First-principles data

| Formula | Case | Functional | Remark | Stable charge state across the a-HfO2 band gap [e] |
|---|---|---|---|---|
| an O vacancy with added F near the interface of amorphous HfO2 on amorphous Al2O3 | 0.1 Å into the amorphous Al2O3 from interface 1 | DFT-r2SCAN | one site in one model; shallow levels aren't counted | 1 |
| regular O atom (as a self-trapping site) near the interface of amorphous HfO2 on amorphous SiO2 | 0.3 Å into the amorphous HfO2 from interface 1, at a site bonded to 1 Hf + 1 Si | TASK | one site in one model; shallow levels aren't counted | 0.00 |